1. low-density amorphous structure of InGaZnO4 at 5.53 grams per cubic centimetre, In atom (bonded to 5 O; 3.68 Å from the defect) at interstitial H (charge -1; as H on metal; nearest metals Zn at 1.8 Å, In at 1.9 Å, Zn at 2.5 Å, Ga at 2.8 Å and In at 3.1 Å): LAK on r2SCAN geometries (remark: such values missed their lab check, which had only other elements; a learned potential made the glass; usually not the lowest form at this charge; the sign means little, as η is near 1) ¹¹⁵In C_Q -119 MHz
2. α-cristobalite SiO2(101) surface with 4.9 single silanol groups per nm², C atom (in C2H8AlHfO3; bonded to 3 H and Al; one of 2 alike) of the adsorbed product of the step Hf-O-H* + AlMe3 → Hf-O-AlMe2* + CH4 (earlier: HfCl4 binds at O-H and loses Cl as HCl, then H2O replaces the grafted group's Cl with OH, releasing HCl (three times)), 0.61 nm⁻² coverage: r2SCAN ΔSCF on r2SCAN+rVV10 geometries (remark: not checked against measurements; the product may have lower forms) C 1s core-electron binding energy shift (ΔCEBE) relative to C attached to 3 H and Al in an isolated Al(CH3)3 molecule -0.45 eV, initial-state contribution to the C 1s core-level shift relative to C bonded to 3 H and Al in gas-phase AlMe3 0.04 eV, final-state (screening) part of the C 1s shift (relative to C bonded to 3 H and Al in gaseous AlMe3) -0.49 eV
3. a-Si3N4 with 4.3 NH2/nm² and 4.3 NH/nm², reaction N-H* + MoCl5 → N-MoCl4* + HCl at a full inhibitor layer of dichlorodimethylsilane (bound by SiMe2Cl2 + H* → SiC2H6Cl* + HCl; 2.6 per nm²), 1.16 nm² periodic slab model: HSE06-D3(BJ)//r2SCAN+rVV10 (remark: not checked against measurements; from a constrained structure, not a true saddle; its edge-sharing tetrahedra may be unusually reactive; its electronic state is in doubt; one patch of a glass that a learned potential made; the slab has a lower form) activation energy Ea referenced to the adsorbed state 0.48 eV
4. H-terminated Si(111) (one H per top-layer Si atom), surface Si atom (bonded to 3 Si, and to O of the adsorbate; level with the adsorbate-free surface's top heavy atom) beside reacted acetic acid (turned into C2H5O2 (with H from the slab, on Si)), 0.87 nm⁻² coverage: PBEsol ΔSCF on r2SCAN+rVV10 geometries (remark: other products may be lower) Si 2p3/2 BE (vs. E_vac of the adsorbate-free surface, one-point calibration to experiment) 104.82 eV, Si 2p3/2 chemical shift referenced to the substrate's own Si 2p3/2 line 0.69 eV
5. clean (110) facet of W, reaction HfCp(NMe2)3 → C11H22HfN3* + H* (by C-H scission; HfCp(NMe2)3 = (cyclopentadienyl)tris(dimethylamido)hafnium) at a full inhibitor layer of bis(dimethylamino)dimethylsilane (bound by SiMe2(NMe2)2 → SiC4H12N* + C2H6N*; 1.3 per nm²), 1.48 nm² surface unit cell, gas-phase pressure of 10 Pa: transition-state theory on optB88-vdW//r2SCAN+rVV10 (remark: not checked against measurements; assumes that the H is carried off; the inhibitors move aside, over an unknown barrier; with estimated vibrations) log10(net TOF / s⁻¹) at 150 °C, without competing reactions -13.7, log10(net TOF / s⁻¹) at 250 °C, without competing reactions -12.5, log10(net TOF / s⁻¹) at 350 °C, without competing reactions -11.6
6. Ge replacing Ga, plus added H, near the interface of an amorphous Al2O3 layer on amorphous InGa3Zn2O8, 2.1 Å into the a-InGa3Zn2O8 from interface 1: HISS (remark: one site in one model; includes a wider rearrangement of the stack; not checked against measurements) Eb(H) at constant q = +1 (vs. free H atom, Eb > 0 means bound) 1.58 eV, binding energy of H relative to a free H atom (positive if bound), Fermi level at the VBM of amorphous InGa3Zn2O8 6.06 eV, binding energy of H relative to a free H atom (positive if bound), Fermi level at midgap of amorphous InGa3Zn2O8 4.16 eV, dissociation energy for release of a free H atom, EF = E_CBM of a-InGa3Zn2O8 2.70 eV
7. Mo (space group Im-3m), free-standing 1.82 nm thick (111) film, 20 atomic layers: RPBE on rescaled r2SCAN geometries (remark: not checked against measurements) E − E_bulk per atom at 0 K 0.305 eV atom⁻¹, excess energy normalized by the nominal surface area at 0 K 2.80 J m-2
8. [MoO2(C2H4NO2)(OH)(H2O)](aq), distorted octahedral, singlet, ligand bound by 1 amine N and 1 carboxyl O; ligand, in any protonation state: glycinate: B3LYP-D4/C-PCM with no outer waters d(O–H) of the most positively charged hydrogen 0.971 Å, E_ZPE 301.8 kJ/mol, coordination number of the Mo center 6
9. monoclinic HfO2 (space group P21/c), Si on Hf's site next to interstitial N, charge -1, on the O site with 4 Hf at 2.14 to 2.25 Å, atom: N with 1 O at 1.45 Å, 1 Si at 1.76 Å and 2 Hf at 2.22 to 2.57 Å, part of the defect: r2SCAN ground-state Bader charge of N -1.11 e
10. F-terminated α-Al2O3(0001) (15.3 F/nm²), reaction Al* + F* + H2O(g) → Al(OH)* + HF(g) at a top Al atom (originally bonded to 3 O and 3 F), in-plane supercell area: 1.37 nm2: ωB97M-V//r2SCAN+rVV10 (remark: not checked against measurements) energy of reaction for ligand uptake 0.25 eV
11. ZrSi (space group Cmcm), randomly placed Zr atoms on Si sites, 6.2 per 100 lattice sites, or 12% of the Si sites: PBEsol typical spacing from one silicon atom to the closest other silicon atom 2.45 Å, typical nearest-neighbor distance from Si to Zr 2.70 Å, typical spacing from one zirconium atom to the closest other zirconium atom 3.00 Å
12. surface reaction TaF5_ads + Si_ads → TaF4_ads + SiF_ads on Si-terminated TaSi2(10-12): rev-vdW-DF2 breaking Ta-F bond distance at the TS 2.02 Å, r(F···Si) of the newly forming bond in the transition structure 2.15 Å, magnitude of the imaginary vibrational wavenumber at the saddle point, slab kept rigid 105 1/cm, net adsorbate charge at the transition state from Bader analysis -0.50 e, ZPE correction to Ea,fwd -0.02 eV
13. ring-C6 adsorbed on Al/Sc-terminated Al3Sc(111), ring-C6: a ring of bare carbon atoms: rev-vdW-DF2 shortest C-Al distance (adsorbate C, surface Al) 2.01 Å, shortest C-Sc distance (adsorbate C, surface Sc) 2.34 Å, carbon–carbon bond length in the adsorbate 1.44 Å
14. hafnon (HfSiO4), aluminum at the silicon position (Al_Si), overall spin moment 1 μB when the defect charge is 0, 0 μB when it is -1: DD-r2SCAN (remark: the same atoms are lower as another defect; the carrier changes its orbital on the way; such barriers missed their lab check, and real ones can be far lower) nonradiative hole capture barrier in the Marcus approximation, charge state -1 before capture 0.00 eV
15. clean (0001) facet of Ru, full inhibitor layer of isopropanol (bound by iPrOH → C3H7O* + ½ H2), 1.57 nm² surface unit cell, packing density 3.8 molecules/nm²: optB88-vdW//r2SCAN+rVV10 (remark: r2SCAN+rVV10 missed its lab check on layers' densities and losses) average reaction energy per molecule -1.06 eV, ΔE_rxn for re-adsorbing the most weakly bound molecule -0.88 eV
16. otherwise uncovered silicon (001) surface with 2×1 periodicity, reaction GeH3* → GeH2* + H* (decomposition of an adsorbed fragment; the group's H moves to a surface Si atom that is three or more bonds from its site, and its Ge atom bonds to a surface Si atom that is two bonds from its site) at the two atoms of one dimer (Ge-GeH3 and Ge-H), 2.36 nm² simulation cell: r2SCAN+rVV10 (remark: not checked against measurements; a bare dimer is flat rather than buckled in some state) reaction energy (negative = exothermic) -0.88 eV, ΔEr to the product at the lowest-energy site found -1.07 eV
17. Ti on W's site in free-standing monolayer 2H-WS2: r2SCAN+rVV10 + spin-orbit coupling (remark: such values missed their lab check) (0/-1) defect level above the top of the valence band 0.50 eV, (0/-1) defect level below the bottom of the conduction band 1.22 eV, charge-state transition energy E(0/-1) on the absolute vacuum scale -5.23 eV, (-1/-2) defect level above the top of the valence band 1.58 eV, (-1/-2) defect level below the bottom of the conduction band 0.13 eV, charge-state transition energy E(-1/-2) on the absolute vacuum scale -4.14 eV
18. deprotonation of C2H4N3⁺ to C2H3N3 and H⁺ in aqueous solution, ligand, in any protonation state: 1,2,3-triazole: ωB97M-V/C-PCM//B3LYP-D4 with no outer waters and a literature proton hydration energy (remark: the same calculation in ωB97M-V/SMD missed its lab check) acid ionization constant (pK_a) at 25 °C -3.8
19. aqueous cleavage of the In-N bond of [In(OH)3-NH2]⁻ (a cluster model of InN in an alkali) by F⁻, extra explicit waters: 3, etchant: 1 M, path: new group binds to the metal first: DLPNO-CCSD(T)/CBS//B3LYP-D4 plus ωB97M-V/SMD solvation (remark: this method missed its lab check; the change with temperature is unreliable; continuum solvation is poor at so high a charge; the metal has fewer neighbors than in many solids, so may react far more easily than its film; the metal may hold too few waters; ωB97M-V's barriers on metals are below measured ones) per-bond log10 TST rate (rate in s⁻¹) for 1 M etchant at T = 80 °C 9.0
20. metal-insulator-metal stack (monoclinic HfO2(001), Ti3AlC(001) electrodes), Al atom (bonded to 8 Ti at 2.79 to 3.01 Å and 1 Hf at 3.12 Å; in the electrode's outer plane) in a stack: LAK ΔSCF on r2SCAN geometries (remark: atoms' shifts narrowly missed their lab check; one small model of the interface; the stack's own moments are left out; the frozen core made Al's shifts 12% off in test molecules) Al 2p core-level shift (CLS) with respect to the mean line inside the electrode -0.04 eV